When the (01-18) surface of paraelectric LiNbO3 [R-3c] is calculated with r²SCAN, the surface energy is 0.92 J/m².
We ran r2SCAN+D4 on trigonal GeSi2As [P-3m1, trigonal] (temperature: 300) and found that its mean lattice thermal conductivity with one isotope of each element at 300 K by the Boltzmann equation in r2SCAN is 45.45 W/(m K), its share of the heat-carrying phonons' scattering that is by four-phonon collisions at 300 K by the Boltzmann equation in r2SCAN is 7.0 % and its free path beyond which half of the heat is carried at 300 K by the Boltzmann equation in r2SCAN is 252.3 nm.
We ran GGA-PBEsol on BaTaO3 [Pm-3m] and found that its density is 9.02 g/cm³, its energy above competing phases is 0 meV/atom and its states at Fermi level is 0.23 per eV per atom.
We ran perturbation theory (r2SCAN) on monoclinic Al4InAgTe8 [C2, monoclinic] and found that its electronic permittivity, as AMSET was given it is 7.8.